{"formula": "orthorhombic YMg2Sn2", "sg": "#63", "xc": "DFT-r2SCAN", "wavelength (dip in reflectance) [nm]": 660, "reflectance (dip in reflectance) [%]": 59}
{"formula": "orthorhombic Mg2Pd3Al", "sg": "#65", "xc": "DFT-r2SCAN", "shear modulus [GPa]": 37.7, "Young's modulus [GPa]": 102, "Poisson ratio": 0.36, "density [g/cm³]": 7.19, "hydrostatic bulk modulus [GPa]": 118, "universal anisotropy index": 3.6}
{"formula": "orthorhombic SnBi", "sg": "#69", "xc": "r2SCAN+rVV10", "mean Bader basin volume (Sn) [Å³]": 28.5, "mean Bader basin volume (Bi) [Å³]": 32.0}
{"formula": "rhombohedral Th2Al2Se", "sg": "#166", "xc": "r2SCAN+rVV10", "states at Fermi level with spin-orbit coupling [per eV per atom]": 0.40}
{"formula": "Sc2S3-type Yb2Se3", "xc": "r2SCAN+rVV10", "plasma frequency [eV]": 0.99, "rms Fermi velocity [×10⁵ m/s]": 1.15, "resistivity times mean free path [×10⁻¹⁶ Ω m²]": 94.2, "lowest plasma frequency [eV]": 0.76, "highest plasma frequency [eV]": 1.32, "resistivity times mean free path along best axis [×10⁻¹⁶ Ω m²]": 76.1}
{"formula": "monoclinic Rb3Ca2UO6", "sg": "#12", "xc": "r2SCAN+U", "electron effective mass [m_e]": 4.90}
{"formula": "CaLa2S4", "sg": "Pnma", "xc": "r2SCAN+rVV10", "volume [Å³/atom]": 26.7}
{"formula": "orthorhombic Y3ScSi2", "sg": "#71", "xc": "DFT-r2SCAN", "absorption of a small sphere in water (400 to 700 nm) [μm²/μm³]": 18, "absorption of a small sphere in water (700 to 1350 nm) [μm²/μm³]": 5.5}
{"formula": "cubic NaSrCrH6", "sg": "#216", "xc": "DFT-r2SCAN", "highest NQR line (H) [MHz]": 0.035}
{"formula": "ZrS2", "sg": "P63mc", "xc": "r2SCAN+rVV10", "bulk over shear modulus": 1.66, "longitudinal sound speed [km/s]": 4.22, "transverse sound speed [km/s]": 2.44, "mean sound speed [km/s]": 2.71, "Debye temperature [K]": 283, "minimum lattice thermal conductivity [W/(m K)]": 0.62}
{"formula": "rhombohedral Ba2CaNi3F12", "sg": "#166", "xc": "r2SCAN+U", "hole mass (in the ab plane) [m_e]": 2.2, "hole mass (along c) [m_e]": 23}
{"formula": "hexagonal CeNiZn", "sg": "#189", "xc": "DFT-r2SCAN", "site moments (Ce) [μB]": 0.37}
{"formula": "triclinic Sb17S27", "sg": "#1", "xc": "r2SCAN+rVV10", "density [g/cm³]": 4.48}
{"formula": "cubic Ag3Sn", "sg": "#221", "xc": "DFT-r2SCAN", "wavelength (dip in reflectance) [nm]": 510, "reflectance (dip in reflectance) [%]": 54}
{"formula": "orthorhombic LaAl", "sg": "#63", "xc": "DFT-r2SCAN", "nearest neighbours (Al–Al) [Å]": 2.75, "nearest neighbours (La–Al) [Å]": 3.25}
{"formula": "triclinic C13H8Cl4N2", "sg": "#2", "xc": "r2SCAN+rVV10", "formation energy [eV/atom]": -0.06}
{"formula": "ErP5O14", "sg": "C2/c", "xc": "DFT-r2SCAN", "electron effective mass [m_e]": 0.55}
{"formula": "orthorhombic RbSmGeSe4", "sg": "#19", "xc": "r2SCAN+rVV10", "mean Bader basin volume (Rb) [Å³]": 29.7, "mean Bader basin volume (Sm) [Å³]": 18.8, "mean Bader basin volume (Ge) [Å³]": 14.6, "mean Bader basin volume (Se) [Å³]": 36.1}
{"formula": "rhombohedral NaTl2PuI6", "sg": "#146", "xc": "r2SCAN+rVV10", "electron density of states mass [m_e]": 8.0, "effective density of conduction states at 300 K [per cm³]": 5.7e+20, "distance to the next conduction band of its spin [eV]": 0.00, "distance to the conduction bottom of the other spin [eV]": 1.69, "hole density of states mass [m_e]": 19, "effective density of valence states at 300 K [per cm³]": 2.1e+21}
{"formula": "hexagonal LaPt3Au2", "sg": "#191", "xc": "DFT-r2SCAN", "mean Bader charge (La) [e]": 1.84, "mean Bader charge (Pt) [e]": -0.40, "mean Bader charge (Au) [e]": -0.32}
{"formula": "tetragonal LaRhIrSnP", "sg": "#129", "xc": "DFT-r2SCAN", "permittivity at 633 nm (ε1)": 1.0, "permittivity at 633 nm (ε2)": 15}
{"formula": "Cu3Au2Ga2", "sg": "C2/m", "xc": "DFT-r2SCAN", "volume [Å³/atom]": 14.3}
{"formula": "monoclinic CsRb2BAs2", "sg": "#15", "xc": "r2SCAN+rVV10", "quadrupole coupling size (Rb) [MHz]": 9.63, "highest NQR line (Rb) [MHz]": 4.88, "field gradient Vzz (B) [×10²¹ V/m²]": -2.57, "field gradient's asymmetry (B)": 0.03, "quadrupole coupling size (B) [MHz]": 2.52, "highest NQR line (B) [MHz]": 1.26}
{"formula": "V5Cr4Ru", "sg": "P4/mmm", "xc": "DFT-r2SCAN", "electrons per atom (filled shells, V 3d)": 3.9, "band centre from the Fermi level (filled shells, V 3d) [eV]": -1.78, "electrons per atom (filled shells, Cr 3d)": 5.2, "band centre from the Fermi level (filled shells, Cr 3d) [eV]": -1.66, "electrons per atom (filled shells, Ru 4d)": 7.3, "band centre from the Fermi level (filled shells, Ru 4d) [eV]": -3.29}
{"formula": "orthorhombic Cu8AuZn4", "sg": "#25", "xc": "DFT-r2SCAN", "unscreened plasma energy of free electrons [eV]": 7.03, "least unscreened plasma energy over polarisations [eV]": 6.31, "lowest plasmon [eV]": 11.81, "plasmonic quality −ε1/ε2 at 633 nm": 1.8, "sunlight absorbed by an opaque piece [%]": 21, "daylight through a 10 nm film [%]": 37}
{"formula": "tetragonal Hf4PdGa", "sg": "#124", "xc": "DFT-r2SCAN", "electrons per atom (filled shells, Ga 4p)": 2.5, "band centre from the Fermi level (filled shells, Ga 4p) [eV]": -2.57}
{"formula": "monoclinic BaInGe2S6", "sg": "#15", "xc": "r2SCAN+rVV10", "mean Bader basin volume (Ba) [Å³]": 26.1, "mean Bader basin volume (In) [Å³]": 16.6, "mean Bader basin volume (Ge) [Å³]": 14.4, "mean Bader basin volume (S) [Å³]": 28.8}
{"formula": "CrNbSe4", "sg": "P-6m2", "xc": "r2SCAN+rVV10", "nearest neighbours (Cr–Se) [Å]": 2.50, "nearest neighbours (Nb–Se) [Å]": 2.60}
{"formula": "RhZr3S6", "sg": "R-3", "xc": "DFT-r2SCAN", "field gradient Vzz (Rh) [×10²¹ V/m²]": 2.01, "field gradient's asymmetry (Rh)": 0.00, "field gradient Vzz (S) [×10²¹ V/m²]": 5.71, "field gradient's asymmetry (S)": 0.40, "quadrupole coupling size (S) [MHz]": 9.57, "highest NQR line (S) [MHz]": 4.91}
{"formula": "rhombohedral PaOSCl", "sg": "#160", "xc": "r2SCAN shifted to the HSE06 gap + spin-orbit coupling", "refractive index at long wavelengths": 2.46, "electronic permittivity": 6.06, "refractive index at 589 nm": 2.69, "birefringence at long wavelengths": 0.263, "birefringence at 589 nm": 0.364, "onset of direct absorption at 1 per μm [eV]": 2.75}
{"formula": "SrAgIn", "sg": "Pnma", "xc": "DFT-r2SCAN", "width of hyperbolic range [eV]": 0.00, "mean interband ε2 from 800 to 2500 nm": 35}
{"formula": "orthorhombic Ni6Rh5Cu", "sg": "#65", "xc": "DFT-r2SCAN", "states at the Fermi level per eV per atom of its element (Ni 3d)": 0.70, "states at the Fermi level per eV per atom of its element (Rh 4d)": 0.82, "states at the Fermi level per eV per atom of its element (Cu 3d)": 0.21}